Calculated properties

aqueous cleavage of the Si-Sb bond of SiH2(OH)-SbH2 (a cluster model of antimony-doped silicon) by F⁻, 1 M etchant, 3 more waters treated explicitly, associative channel by PBE0-D3(BJ)/SMD//B3LYP-D4 (remark: this method missed its lab check) => Gibbs energy barrier at 25 °C (largest rise from the reactants or any minimum reached first) 46.7 kJ/mol, log10 of the Eyring rate per bond in s⁻¹ (25 °C, 1 mol/L of etchant) 4.6
H3PO4-promoted Si–N hydrolysis of the silicon nitride model cluster Si(NH2)3-NHSi(OH)3 in water, 1 M etchant, 3 more waters treated explicitly, associative channel by ωB97M-V/SMD//B3LYP-D4 (remark: this method missed its lab check; probably overstates the barrier, as another protonated group would leave first; another path, with a much lower barrier, may be taken instead; ωB97M-V's Si-N barriers are far below those from measured etch rates) => Gibbs energy barrier at 25 °C (largest rise from the reactants or any minimum reached first, even off the path) 86.9 kJ/mol, log10 of the Eyring rate per bond in s⁻¹ (25 °C, 1 mol/L of etchant) -2.4
the aqueous cleavage of the Si-N bond of Si(NH2)-NH at a corner of the cage Si4(NH)6, whose other corners bear H (a cluster model of silicon nitride) by acid hydrolysis with H3O⁺, 3 further explicit waters, etchant at 1 mol/L, associative path by ωB97M-V/SMD//B3LYP-D4 (remark: this method missed its lab check; ωB97M-V's Si-N barriers are far below those from measured etch rates) => Gibbs energy barrier at 25 °C (largest rise from the reactants or any minimum reached first) 12.3 kJ/mol, log10 of the Eyring rate per bond in s⁻¹ (25 °C, 1 mol/L of etchant) 10.6
Si–O bond cleavage in SiF3-OSi(OH)3 (SiO2 cluster model) by HF with acetic acid in aqueous solution, 3 additional explicit water molecules, 1 M preassociated etchant, associative pathway by LC-ωPBE-D3(BJ)/SMD//B3LYP-D4 (remark: this method missed its lab check) => Gibbs energy barrier at 25 °C (largest rise from the reactants or any minimum reached first) 28.3 kJ/mol, log10 of the Eyring rate per bond in s⁻¹ (25 °C, 1 mol/L of preassociated etchant) 7.8
aqueous Si-N acid hydrolysis of Si(NH2)3-NHSiH3 (SiN cluster model) with H3O⁺, 1 M etchant, 3 more waters treated explicitly, associative channel by DLPNO-CCSD(T)/CBS//B3LYP-D4 plus ωB97M-V/SMD solvation (remark: this method missed its lab check; probably overstates the barrier, as another protonated group would leave first; another path, with a much lower barrier, may be taken instead; ωB97M-V's Si-N barriers are far below those from measured etch rates) => Gibbs energy barrier at 25 °C (largest rise from the reactants or any minimum reached first) 71.1 kJ/mol, log10 of the Eyring rate per bond in s⁻¹ (25 °C, 1 mol/L of etchant) 0.3
breaking of the Si-N bond in a cluster model of SiCN, Si(NH2)3-NHSi(CH3)3, on reaction with HF2⁻ in the aqueous phase, 1 M etchant, 3 more waters treated explicitly, associative channel by PBE0-D3(BJ)/SMD//B3LYP-D4 (remark: this method missed its lab check; probably overstates the barrier, as another protonated group would leave first; ωB97M-V's Si-N barriers are far below those from measured etch rates) => Gibbs energy barrier at 25 °C (largest rise from the reactants or any minimum reached first) 41.4 kJ/mol, log10 of the Eyring rate per bond in s⁻¹ (25 °C, 1 mol/L of etchant) 5.5
aqueous-phase scission of the silicon–nitrogen bond in Si(OH)3-NHSi(CH3)3 (a molecular model for SiCN) by HF, 1 M etchant, 3 more waters treated explicitly, associative channel by LC-ωPBE-D3(BJ)/SMD//B3LYP-D4 (remark: this method missed its lab check; ωB97M-V's Si-N barriers are far below those from measured etch rates) => Gibbs energy barrier at 25 °C (largest rise from the reactants or any minimum reached first) 26.7 kJ/mol, log10 of the Eyring rate per bond in s⁻¹ (25 °C, 1 mol/L of etchant) 8.1
H3PO4-promoted Si–N hydrolysis of the silicon nitride model cluster Si(NH2)F2-NHSiH3 in water, 1 M etchant, 3 more waters treated explicitly, associative channel by LC-ωPBE-D3(BJ)/SMD//B3LYP-D4 (remark: this method missed its lab check; probably overstates the barrier, as another protonated group would leave first; ωB97M-V's Si-N barriers are far below those from measured etch rates) => Gibbs energy barrier at 25 °C (largest rise from the reactants or any minimum reached first) 66.2 kJ/mol, log10 of the Eyring rate per bond in s⁻¹ (25 °C, 1 mol/L of etchant) 1.2
aqueous cleavage of the Si-Cl bond of Si(SiH3)3-Cl (a cluster model of silicon after a halogen's etch) by water (helped by NH4⁺), 1 M etchant, +3 explicit H2O, direct reaction, no adduct formed by PBE0-D3(BJ)/SMD//B3LYP-D4 (remark: this method missed its lab check) => Gibbs energy barrier at 25 °C (largest rise from the reactants or any minimum reached first) 46.1 kJ/mol, log10 of the Eyring rate per bond in s⁻¹ (25 °C, 1 mol/L of etchant) 4.7
Si–N bond cleavage by aqueous HF2⁻ in the silicon nitride cluster model SiF3-NHSiH3, no further explicit waters, etchant at 1 mol/L, associative path by ωB97M-V/C-PCM//B3LYP-D4 (remark: this method missed its lab check; with so few waters the separated reactants lie too high, so the etchant seems too reactive; ωB97M-V's Si-N barriers are far below those from measured etch rates) => Gibbs energy barrier at 25 °C (largest rise from the reactants or any minimum reached first) 42.4 kJ/mol, log10 of the Eyring rate per bond in s⁻¹ (25 °C, 1 mol/L of etchant) 5.4
the aqueous cleavage of the Si-Sn bond of SiH2(OH)-SnH3 (a cluster model of SiGeSn) by OH⁻, 3 further explicit waters, etchant at 1 mol/L, associative path by LC-ωPBE-D3(BJ)/SMD//B3LYP-D4 (remark: this method missed its lab check) => Gibbs energy barrier at 25 °C (largest rise from the reactants or any minimum reached first) 55.0 kJ/mol, log10 of the Eyring rate per bond in s⁻¹ (25 °C, 1 mol/L of etchant) 3.2
In–N bond oxidation in In(OH)2(H2O)-NH2 (InN cluster model) by aqueous Br2, stepwise oxidation mechanism, 3 additional explicit waters, etchant concentration 1 mol/L by ωB97M-V/C-PCM//B3LYP-D4 (remark: this method missed its lab check; rough, as its top isn't a saddle; the metal has fewer neighbors than in many solids, so may react far more easily than its film; the metal may hold too few waters; ωB97M-V's barriers on metals are below measured ones) => Gibbs energy barrier at 25 °C (largest rise from the reactants or any minimum reached first) 51.5 kJ/mol, log10 of the Eyring rate per bond in s⁻¹ (25 °C, 1 mol/L of etchant) 3.8
aqueous cleavage of the Si-O bond of Si(OH)-O at a bridgehead of the cage Si(OSiH2O)3SiH (a cluster model of SiO2) by F⁻, 1 M etchant, 3 more waters treated explicitly, associative channel by ωB97M-V/SMD//B3LYP-D4 (remark: this method missed its lab check) => Gibbs energy barrier at 25 °C (largest rise from the reactants or any minimum reached first) 55.8 kJ/mol, log10 of the Eyring rate per bond in s⁻¹ (25 °C, 1 mol/L of etchant) 3.0, log10 of the second-order Eyring rate constant per bond in L mol⁻¹ s⁻¹ (25 °C, dilute limit) 3.0
splitting of the Ge-Ge bond by aqueous F⁻ in the Ge(GeH3)2F-GeH3 cluster representing germanium, 1 M etchant, 3 more waters treated explicitly, associative channel by PBE0-D3(BJ)/SMD//B3LYP-D4 (remark: this method missed its lab check; ωB97M-V's barriers for Ge and SiGe are far above those from measured etch rates) => Gibbs energy barrier at 25 °C (largest rise from the reactants or any minimum reached first) 135.9 kJ/mol, log10 of the Eyring rate per bond in s⁻¹ (25 °C, 1 mol/L of etchant) -11.0
cleavage of the Zn–O bond in the Zn(OH)(H2O)2–OIn(OH)2(H2O) cluster (a model of In, Ga, Zn or Sn oxide, e.g. IGZO or ITO) by aqueous HF2⁻, 3 additional explicit water molecules, 1 M etchant, alternative to the lowest pathway found, incoming group binds to the metal first by ωB97M-V/C-PCM//B3LYP-D4 (remark: this method missed its lab check; the metal has fewer neighbors than in many solids, so may react far more easily than its film; the metal may hold too few waters; ωB97M-V's barriers on metals are below measured ones; forms with a further bridge, which can be much lower, were left out) => Gibbs energy barrier at 25 °C (largest rise from the reactants or any minimum reached first) 38.7 kJ/mol
HfO2 etching in water (cluster Hf(OH)3-OHf(OH)3, Hf-O bond broken by 2 HF), via initial addition of the incoming ligand to the metal, 1 M etchant as a preformed complex, 3 added explicit waters by ωB97M-V/SMD//B3LYP-D4 (remark: this method missed its lab check; the metal has fewer neighbors than in many solids, so may react far more easily than its film; the metal may hold too few waters; ωB97M-V's barriers on metals are below measured ones; forms with a further bridge, which can be much lower, were left out) => Gibbs energy barrier at 25 °C (largest rise from the reactants or any minimum reached first) 61.1 kJ/mol, log10 of the Eyring rate per bond in s⁻¹ (25 °C, 1 mol/L of preassociated etchant) 2.1
aqueous oxidation of the Si-Si bond of Si(AsH2)(SiH3)(OH)-SiH3 (a cluster model of silicon with arsenic) by H2O2, stepwise oxidation mechanism, 3 additional explicit waters, etchant concentration 1 mol/L by ωB97M-V/C-PCM//B3LYP-D4 (remark: this method missed its lab check) => Gibbs energy barrier at 25 °C (largest rise from the reactants or any minimum reached first) 110.6 kJ/mol, log10 of the Eyring rate per bond in s⁻¹ (25 °C, 1 mol/L of etchant) -6.6
oxidation of the Ge–H bond in the Ge cluster model Ge(GeH3)F2-H by H2O2 in aqueous solution, stepwise oxidation mechanism, 3 additional explicit waters, etchant concentration 1 mol/L by ωB97M-V/SMD//B3LYP-D4 (remark: this method missed its lab check; probably too high, as this functional overestimates saddles with a long O-O bond; ωB97M-V's barriers for Ge and SiGe are far above those from measured etch rates) => Gibbs energy barrier at 25 °C (largest rise from the reactants or any minimum reached first) 134.0 kJ/mol, log10 of the Eyring rate per bond in s⁻¹ (25 °C, 1 mol/L of etchant) -10.7, log10 of the second-order Eyring rate constant per bond in L mol⁻¹ s⁻¹ (25 °C, dilute limit) -10.7
the aqueous cleavage of the Si-O bond of Si(CH3)3-OH (a cluster model of a low-k organosilicate) by HF2⁻, 3 further explicit waters, etchant at 1 mol/L, direct path with no adduct by DLPNO-CCSD(T)/CBS//B3LYP-D4 plus ωB97M-V/SMD solvation (remark: this method missed its lab check) => Gibbs energy barrier at 25 °C (largest rise from the reactants or any minimum reached first) 82.8 kJ/mol, log10 of the Eyring rate per bond in s⁻¹ (25 °C, 1 mol/L of etchant) -1.7
aqueous cleavage of the In-O bond of In(OH)2(H2O)-OSn(OH)3 (a cluster model of an oxide of In, Ga, Zn or Sn, such as IGZO or ITO) by HCl, via initial addition of the incoming ligand to the metal, 1 M etchant as a preformed complex, 3 added explicit waters by ωB97M-V/C-PCM//B3LYP-D4 (remark: this method missed its lab check; the metal has fewer neighbors than in many solids, so may react far more easily than its film; the metal may hold too few waters; ωB97M-V's barriers on metals are below measured ones; forms with a further bridge, which can be much lower, were left out) => Gibbs energy barrier at 25 °C (largest rise from the reactants or any minimum reached first) 62.7 kJ/mol, log10 of the Eyring rate per bond in s⁻¹ (25 °C, 1 mol/L of preassociated etchant) 1.8
Ge–Cl bond cleavage in Ge(OH)3-Cl by OH⁻ in aqueous solution, 1 M etchant, 3 more waters treated explicitly, associative channel by ωB97M-V/SMD//B3LYP-D4 (remark: this method missed its lab check) => Gibbs energy barrier at 25 °C (largest rise from the reactants or any minimum reached first) 34.7 kJ/mol, log10 of the Eyring rate per bond in s⁻¹ (25 °C, 1 mol/L of etchant) 6.7
silicon oxidation by aqueous H2O2 in the cluster approximation (Si-Si bond of SiH(SiH3)(OH)-SiH3), concerted oxidation with 3 additional explicit waters, etchant concentration 1 mol L⁻¹ by LC-ωPBE-D3(BJ)/SMD//B3LYP-D4 (remark: this method missed its lab check; a lower path may exist) => Gibbs energy barrier at 25 °C (largest rise from the reactants or any minimum reached first) 126.9 kJ/mol, log10 of the Eyring rate per bond in s⁻¹ (25 °C, 1 mol/L of etchant) -9.4
aqueous cleavage of the Si-Si bond of SiH-Si at a corner of a ten-atom cage cut from silicon and capped with H, as on a (111) face (a cluster model of silicon) by F⁻, 3 extra explicit H2O, [etchant] = 1 M, associative alternative to the lowest pathway found by ωB97M-V/C-PCM//B3LYP-D4 (remark: this method missed its lab check; rough, as a constrained structure stands in for a saddle) => Gibbs energy barrier at 25 °C (largest rise from the reactants or any minimum reached first) 101.7 kJ/mol
aqueous cleavage of the Si-H bond of Si(BH3⁻)(SiH3)(OH)-H (a cluster model of silicon with boron) by water, direct mechanism in pure water, no adduct, 3 extra explicit H2O by ωB97M-V/SMD//B3LYP-D4 (remark: this method missed its lab check) => Gibbs energy barrier at 25 °C (largest rise from the reactants or any minimum reached first) 147.9 kJ/mol, log10 of the Eyring rate per bond in s⁻¹ (25 °C, in pure water) -13.1